We ran optB88-vdW on rev-vdW-DF2 geometries on an ordered monolayer of the alcohol C8H18O (R-OH → RO* + H*, R = octyl, H* on a surface anion) on clean (-111) surface of monoclinic ZrO2 (1-molecule cell, 2.25 molecules/nm²) (remark: this kind of calculation missed its lab check; such changes were mostly too negative) and found that its surface-dipole contribution to the work function change on coating (vacuum-level step, no band bending) is -1.05 eV. When an ordered monolayer of the thiol C12H26S (R-SH → RS* + ½ H2, R = dodecyl) on pristine (111) facet of Al (1-molecule cell, 3.63 molecules/nm²) is calculated with rev-vdW-DF2 (remark: this kind of calculation missed its lab check; such changes were mostly too negative; a thicker slab binds a little more weakly), the work function change upon coating is -0.85 eV. When an ordered monolayer of the phosphonic acid C11H23O3P (R-PO(OH)2 → RPO3H* + H*, R = undec-10-enyl, H* on a surface anion) on pristine (10-10) face of AlN (2-molecule cell, 2.59 molecules/nm²) is calculated with rev-vdW-DF2 (remark: this kind of calculation missed its lab check; such changes were mostly too negative; protons moved, so the layer isn't quite the equation's product), the surface-dipole contribution to the work function change on coating (vacuum-level step, no band bending) is 0.94 eV. When an ordered monolayer of the carboxylic acid C11H5F17O2 (R-COOH → RCOO* + ½ H2, R = 1H,1H,2H,2H-perfluorodecyl) on pristine (100) face of ZrN (2-molecule cell, 2.73 molecules/nm²) is calculated with rev-vdW-DF2 (remark: this kind of calculation missed its lab check; such changes were mostly too negative), the work function change upon coating is 0.70 eV. We ran rev-vdW-DF2 on an ordered monolayer of the alkyne C20H38 (R-C≡CH → RCC* + ½ H2, R = octadecyl) on pristine (111) facet of Ir (1-molecule cell, 5.24 molecules/nm²) (remark: this kind of calculation missed its lab check; such changes were mostly too negative) and found that its work function change upon coating is -2.63 eV. When an ordered monolayer of the amine C4H11N (R-NH2 → RNH2*, R = butyl) on pristine (110) face of RuAl (2-molecule cell, 3.19 molecules/nm²) is calculated with BEEF-vdW on rev-vdW-DF2 geometries (remark: this kind of calculation missed its lab check; r2SCAN+rVV10's magnetism here may be an artefact; such changes were mostly too negative), the work function change upon coating is -2.23 eV. We ran BEEF-vdW on rev-vdW-DF2 geometries on an ordered monolayer of the aminosilane C22H49NSi (O-H* + R-SiMe2(NMe2) → O-SiMe2R* + HNMe2, R = octadecyl) on m-HfO2(-111) (hydroxylated, terminal OH 2.3/nm², bridging OH 2.3/nm²) (1-molecule cell, 2.29 molecules/nm²) (remark: this kind of calculation missed its lab check; such changes were mostly too negative) and found that its surface-dipole contribution to the work function change on coating (vacuum-level step, no band bending) is -0.35 eV. When an ordered monolayer of the carboxylic acid C7H6O2 (R-COOH → RCOO* + H*, R = phenyl, H* on a surface anion) on bare rutile TiO2(110) (2-molecule cell, 5.23 molecules/nm²) is calculated with rev-vdW-DF2 (remark: this kind of calculation missed its lab check; sensitive to the slab's thickness; such changes were mostly too negative; not every molecule is bonded to the surface; protons moved, so the layer isn't quite the equation's product), the surface-dipole contribution to the work function change on coating (vacuum-level step, no band bending) is -2.45 eV.